## diffusion of the Si vacancy along the Σ5 (310)[001] symmetric tilt grain boundary in fluorite NiSi2
GGA-PBEsol results
remark: not checked against measurements
segregation energy from the same defect in bulk NiSi2 (negative if bound): 0.02 eV